Computed values

VBr$_3$ (vanadium tribromide) in R$\bar{3}$, #148, isolated sheet, 2 ML | DFT (LDA) | net moment 0.50 μB per atom
titanium niobium vanadium oxide Ti$_2$NbVO$_8$ in C222, #21 | WC | net moment 0.16 μB per atom
Pt2Ni in P-3m1 | WC | net moment 0.44 μB per atom
manganese cobalt nickel phosphide Mn$_2$CoNiP$_2$ in P2$_1$/m, #11, (010) surface plane, 3.4-Å-thick slab | revPBE | net moment 1.21 μB per atom
Ce$_2$NAs, (11$\bar{2}$0)-oriented slab, about 8 Å thick, orientation given in the ordered crystal's axes, with lanthanum in place of the outermost cerium | DFT-PBEsol | net moment 0.18 μB per atom
cobalt nickel boride CoNiB in Ima2, #46 | DFT-r2SCAN | net moment 0.50 μB per atom
Cu5As2O10 in P-1 | DFT-r2SCAN (remark: doubtful) | net moment 0.18 μB per atom
intermetallic PtNiAl$_3$, (11$\bar{2}$0)-oriented slab, t ≈ 8 Å, outermost Al atoms replaced with Ru | DFT-PBEsol | net moment 0.00 μB per atom